With a learned potential, we obtain for non-crystalline As0.27Sb0.05Se0.354S0.326 a density of 3.724 g/cm³, a number density of 34.657 atoms/nm³ and a mean coordination of 2.346.
With r2SCAN, we obtain for a-Zr0.53Hf0.34P0.13 (remark: a learned potential made the glass; some cells are partly ordered) a density of 8.75 g/cm³.